Simulation summary

Task: estimate the HSE06+D3 result for ordered GaTe0.75Se0.25 [No. 156] (strained +0.75% in shear between [0001] and [11-20]).
Answer: lowest q = 0 optical phonon frequency ν_opt (minus sign if imaginary) 15.96 cm-1

Task: estimate the r2SCAN result for As2 P1 Sc6 Se3 [No. 12].
Answer: ρ 4.741 g/cc, mean distance to the closest neighbouring atom 2.690 angstrom, unit cell dimension a 12.16 angstrom, b lattice parameter 5.430 angstrom, c 7.685 angstrom and angle β between the conventional lattice vectors a and c 108.3 degrees